Calculated properties

GaInO4Zn in P2/m, #10, nearest-neighbor Zn(Ga)–H(i) pair, with its cations ordered, in its lowest form at each charge | DD-r2SCAN (remark: the supercell may bias an open shell's anisotropy; not checked against measurements) | linear strain dependence of the formation energy under in-plane biaxial tension on (001), defect charge +1, Fermi level pinned at the valence band edge: 28 meV/% | ∂E_form/∂ε for [100] uniaxial loading with free lateral relaxation, tensile strain positive, charge +1, Fermi energy at the VBM: 6 meV/%